DFT results

Within r2SCAN, O9Pb3TiZr2 [Cmmm] (under an applied pressure of 12 GPa) is found to have an a-axis lattice constant of 5.678 Å, a length of lattice vector b of 17.12 Å, a lattice parameter c of 3.990 Å, a density of 8.531 g/cm^3, a mean nearest-neighbor separation of 2.088 Å and a shortest O–X distance (X in the first shell) of 1.913 Å.

GeSi [P2_1] was studied in PBEsol, where its a-axis lattice constant equals 5.786 Å, its length of lattice vector b equals 6.779 Å, its lattice parameter c equals 5.796 Å, its density equals 4.413 g/cm^3, its mean nearest-neighbor separation equals 2.408 Å and its β angle of the conventional unit cell equals 90.10 deg.

Within PBE, O6Pb2RuTa [Fm-3m] ((111) biaxial strain, ε = -3%) is found to have an a-axis lattice constant of 8.011 Å, a density of 10.27 g/cm^3, a mean nearest-neighbor separation of 2.147 Å, a shortest Pb–X distance (X in the first shell) of 2.767 Å, a largest Pb–ligand distance in the first coordination shell of 2.946 Å and an out-of-plane strain ε⊥ for the (111) orientation of 3.736 %.

Ag3In [P-3m1] ((0001) biaxial strain, ε = -1.2%) was studied in r2SCAN, where its a-axis lattice constant equals 2.991 Å, its lattice parameter c equals 9.608 Å, its density equals 9.778 g/cm^3, its mean nearest-neighbor separation equals 2.912 Å, its shortest In–X distance (X in the first shell) equals 2.991 Å and its largest In–ligand distance in the first coordination shell equals 3.032 Å.

Ag2Au2PdSb [P-4m2] was studied in LDA, where its a-axis lattice constant equals 4.117 Å, its lattice parameter c equals 7.057 Å, its density equals 11.63 g/cm^3, its mean nearest-neighbor separation equals 2.700 Å, its shortest Pd–X distance (X in the first shell) equals 2.678 Å and its largest Pd–ligand distance in the first coordination shell equals 2.911 Å.

Within PBE+D3(BJ), Ga3InTe4 [P3m1] is found to have an a-axis lattice constant of 4.139 Å, a lattice parameter c of 33.52 Å, a density of 5.574 g/cm^3, a mean nearest-neighbor separation of 2.629 Å, a shortest Ga–X distance (X in the first shell) of 2.444 Å and a largest Ga–ligand distance in the first coordination shell of 2.703 Å.

Within rVV10, Pb2SSe [Amm2] is found to have an a-axis lattice constant of 4.440 Å, a length of lattice vector b of 4.266 Å, a lattice parameter c of 12.01 Å, a density of 7.669 g/cm^3 and a mean nearest-neighbor separation of 2.811 Å.

SrNb2C2 [P2/m] (-1% biaxial strain in the (010) plane) was studied in r2SCAN, where its a-axis lattice constant equals 4.981 Å, its length of lattice vector b equals 3.288 Å, its lattice parameter c equals 5.745 Å, its density equals 5.695 g/cm^3, its mean nearest-neighbor separation equals 2.204 Å and its shortest C–X distance (X in the first shell) equals 1.992 Å.